Calculated properties

OsTa2 [#164] was studied in DFT-PBE, where its total magnetic moment per atom equals 0.00 μ_B/atom.
Within DFT-r2SCAN, Mg2ZnN2 [R-3m] is found to have a total magnetic moment per atom of 0.00 μ_B/atom.